DFT results

According to DFT-r2SCAN, Ca2Ni4ZnP3 (calcium nickel zinc phosphide) in P-4m2, no. 115 has a n(Ni 3d) per atom summed over filled states of 9.0, an EF-referenced center of mass of the occupied Ni 3d partial DOS of -2.21 eV, a n(Zn 3d) per atom summed over filled states of 10, an EF-referenced center of mass of the occupied Zn 3d partial DOS of -7.79 eV, a n(P 3p) per atom summed over filled states of 4.2 and an EF-referenced center of mass of the occupied P 3p partial DOS of -4.33 eV.
According to DFT-r2SCAN, Ba2SrUO6 (barium strontium uranium oxide) in Fm-3m, no. 225 has a n(Ba 5p) per atom summed over filled states of 5.9, a mean energy of the filled barium 5p states measured from the valence band edge of -11.84 eV, a n(U 6d) per atom summed over filled states of 1.8, a mean energy of the filled uranium 6d states measured from the valence band edge of -2.94 eV, a n(U 5f) per atom summed over filled states of 2.5 and a mean energy of the filled uranium 5f states measured from the valence band edge of -1.66 eV.
According to r2SCAN+rVV10, Tl2SnS3 in C2/m has a n(S 3p) per atom summed over filled states of 4.6 and a mean energy of the filled sulfur 3p states measured from the valence band edge of -2.50 eV.
According to r2SCAN+rVV10, Rb4InGe3Br12 in Im-3m has a n(Rb 4p) per atom summed over filled states of 6.0, an EF-referenced center of mass of the occupied Rb 4p partial DOS of -11.82 eV, a n(In 5s) per atom summed over filled states of 1.3, an EF-referenced center of mass of the occupied In 5s partial DOS of -4.87 eV, a n(In 5p) per atom summed over filled states of 1.4 and a n(Ge 4s) per atom summed over filled states of 1.9.
According to DFT-r2SCAN, CrPd6Te2 (chromium palladium telluride) in I4mm, no. 107 has a n(Te 5p) per atom summed over filled states of 4.0 and an EF-referenced center of mass of the occupied Te 5p partial DOS of -4.14 eV.
According to DFT-r2SCAN, Li3Ni2H7 in I4/mmm has a n(Ni 3d) per atom summed over filled states of 8.8, an EF-referenced center of mass of the occupied Ni 3d partial DOS of -2.67 eV, a n(H 1s) per atom summed over filled states of 1.4 and an EF-referenced center of mass of the occupied H 1s partial DOS of -5.48 eV.
At the r2SCAN+rVV10 level, Rb2ScPuS4 (rubidium scandium plutonium sulfide) in P2/m, no. 10 shows a n(S 3p) per atom summed over filled states of 4.9 and a mean energy of the filled sulfur 3p states measured from the valence band edge of -2.96 eV.
At the DFT-r2SCAN level, Ca2Pt6Ge (calcium platinum germanide) in C2/m, no. 12 shows a n(Pt 5d) per atom summed over filled states of 9.1, an EF-referenced center of mass of the occupied Pt 5d partial DOS of -3.17 eV, a n(Ge 4s) per atom summed over filled states of 1.4, an EF-referenced center of mass of the occupied Ge 4s partial DOS of -9.88 eV, a n(Ge 4p) per atom summed over filled states of 2.9 and an EF-referenced center of mass of the occupied Ge 4p partial DOS of -4.57 eV.
According to DFT-r2SCAN, Zr6PtSn in Pm-3 has a n(Sn 5p) per atom summed over filled states of 3.0 and an EF-referenced center of mass of the occupied Sn 5p partial DOS of -2.93 eV.
At the DFT-r2SCAN level, Sc2HfPd3Ge3 in Amm2 shows a n(Ge 4s) per atom summed over filled states of 1.4, an EF-referenced center of mass of the occupied Ge 4s partial DOS of -9.18 eV, a n(Ge 4p) per atom summed over filled states of 3.2 and an EF-referenced center of mass of the occupied Ge 4p partial DOS of -3.17 eV.
At the DFT-r2SCAN level, CoRh2Ga3 in P4/mmm shows a n(Ga 4p) per atom summed over filled states of 2.2 and an EF-referenced center of mass of the occupied Ga 4p partial DOS of -4.76 eV.
According to DFT-r2SCAN, LaRh2GaGe (lanthanum rhodium gallium germanide) in I4mm, no. 107 has a n(Ga 4s) per atom summed over filled states of 1.1, an EF-referenced center of mass of the occupied Ga 4s partial DOS of -6.83 eV, a n(Ga 4p) per atom summed over filled states of 2.1, an EF-referenced center of mass of the occupied Ga 4p partial DOS of -2.87 eV, a n(Ge 4s) per atom summed over filled states of 1.3 and an EF-referenced center of mass of the occupied Ge 4s partial DOS of -9.34 eV.
At the DFT-r2SCAN level, intermetallic La5Ga2 in Ibam, no. 72 shows a n(La 5d) per atom summed over filled states of 2.3, an EF-referenced center of mass of the occupied La 5d partial DOS of -1.14 eV, a n(La 4f) per atom summed over filled states of 0.1, an EF-referenced center of mass of the occupied La 4f partial DOS of -0.80 eV, a n(Ga 4s) per atom summed over filled states of 1.2 and an EF-referenced center of mass of the occupied Ga 4s partial DOS of -5.82 eV.
At the r2SCAN+rVV10 level, C12H11Br2NO2 in P-1, no. 2 shows a n(N 2p) per atom summed over filled states of 3.6, a mean energy of the filled nitrogen 2p states measured from the valence band edge of -5.78 eV, a n(Br 4p) per atom summed over filled states of 5.0 and a mean energy of the filled bromine 4p states measured from the valence band edge of -3.31 eV.
According to DFT-r2SCAN, RaZnAm2O5 (radium zinc americium oxide) in I4/mcm, no. 140 has a n(O 2p) per atom summed over filled states of 5.0 and a mean energy of the filled oxygen 2p states measured from the valence band edge of -3.56 eV.
At the DFT-r2SCAN level, intermetallic SrAg2InGa in Imm2, no. 44 shows a n(Ga 4s) per atom summed over filled states of 1.3, an EF-referenced center of mass of the occupied Ga 4s partial DOS of -6.41 eV, a n(Ga 4p) per atom summed over filled states of 2.7 and an EF-referenced center of mass of the occupied Ga 4p partial DOS of -2.44 eV.